Simulation summary

With HSE06, we obtain for NaCaLaF$_{6}$ (No. 143) a calculated lowest direct bandgap of 9.67 eV and a calculated fundamental gap including spin–orbit effects of 9.60 eV.

With HSE06, we obtain for In$_{3}$V$_{2}$F$_{9}$ (No. 167) a calculated lowest direct bandgap of 3.35 eV.